## quartz (silicon(IV) oxide) (P3₂21), nearest-neighbor As(Si)–v(O) pair, in its lowest form at each charge
HSE06 hybrid DFT results
remark: the supercell may bias an open shell's anisotropy; it may have changed its form; not checked against measurements
CTL (0/-1) referenced to the valence band edge, +2% in-plane biaxial strain on (001): 5.328 eV

## α-gallium mononitride, nearest-neighbor B(Ga)–F(N) pair, in its lowest form at each charge
HSE06 hybrid DFT results
remark: its two charges lie on unlike sites or axes; a charge isn't stable at this strain; not checked against measurements
CTL (+2/0) referenced to the valence band edge, +2% in-plane biaxial strain on (001): 3.064 eV

## monoclinic ordered Hf₀.₅Zr₀.₅O₂ (Pc), nearest-neighbor Al(Hf)–C(O) pair, an ordered alloy, in its lowest form at each charge
HSE06 hybrid DFT results
remark: the supercell may bias an open shell's anisotropy; a charge isn't stable at this strain; not checked against measurements
CTL (+3/0) referenced to the valence band edge, +2% in-plane biaxial strain on (001): 3.555 eV

## baddeleyite (zirconium(IV) oxide), Li(Zr), in its lowest form at each charge
HSE06 hybrid DFT results
remark: a charge isn't stable at this strain; not checked against measurements
CTL (-1/-3) referenced to the valence band edge, +2% in-plane biaxial strain on (001): 1.611 eV

## 4H-carborundum, nearest-neighbor F(C)–v(Si) pair, in its lowest form at each charge
HSE06 hybrid DFT results
remark: its two charges lie on unlike sites or axes; it may have changed its form; not checked against measurements
CTL (+1/0) referenced to the valence band edge, +2% in-plane biaxial strain on (001): 1.542 eV